DFT results

Crystal, System, Theory, Remark, Result
"near-interface Ga vacancy, Al2O3 on As-terminated (001) In0.5Ga0.5As", "interface 2 (lower, As-terminated In0.5Ga0.5As (001) vs Al2O3), 5.4 Å into In0.5Ga0.5As, site with 4 As bonds", HSE06 hybrid DFT, one site in one model; one charge is only metastable; the defect moves or rebonds away from this site; includes a wider rearrangement of the stack; this method missed its lab check, "(-1/-2) charge transition level above the VBM of In0.5Ga0.5As 0.90 eV; (-1/-2) charge transition level below the CBM of In0.5Ga0.5As -0.38 eV; -1/-2 CTL referenced to the VBM of amorphous Al2O3 4.48 eV; trap depth below the conduction band of amorphous Al2O3, -1/-2 transition 0.96 eV; (-1/-3) charge transition level above the VBM of In0.5Ga0.5As 0.77 eV; (-1/-3) charge transition level below the CBM of In0.5Ga0.5As -0.25 eV"
an As vacancy near the interface of pseudomorphic In0.5Al0.5As on In0.5Ga0.5As(001), "8.1 Å into the In0.5Al0.5As from interface 2, at a site bonded to 2 Al + 2 In", HISS, one site in one model; one charge is only metastable; the defect moves or rebonds away from this site; includes a wider rearrangement of the stack; not converged with the cell's size; the same calculation in HSE06 missed its lab check, (-2/-3) charge transition level above the VBM of In0.5Ga0.5As 1.28 eV
P_In near the interface of pseudomorphic In0.5Ga0.5As on InP(001), "interface 1, 3.8 Å into InP, 4×P coordination", HSE06 hybrid DFT, one site in one model; this method missed its lab check, (+2/+1) charge transition level above the VBM of In0.5Ga0.5As 0.43 eV; (+2/+1) charge transition level below the CBM of In0.5Ga0.5As 0.08 eV; (+2/+1) charge transition level above the VBM of InP 0.89 eV; (+2/+1) charge transition level below the CBM of InP 0.43 eV